PBE+D3(BJ) gives W₂Mo₂S₅Se₃ [P3m1, trigonal] a calculated widest band gap in the vicinity of the Fermi level of 0.670 eV and a calculated HOMO-LUMO gap of 0.670 eV.
LDA+U gives the (110) Cs₂NaFeF₆ surface [Fm-3m, cubic] (6.1 Å film) a largest local magnetic moment (spin contribution) of 4.236 Bohr magnetons.
PBE+D3(BJ) gives a sheet of ordered InSe₀.₅S₀.₅ [Pm, monoclinic] (2 layers) a cleavage energy Ecl of 0.30 J m⁻².
TPSS gives the (010) surface of Al4AsSb3 [Cm] (4.3 Å film) (remark: doubtful: it includes the strain energy of another functional's geometry) a surface formation energy of 0.47 J m⁻².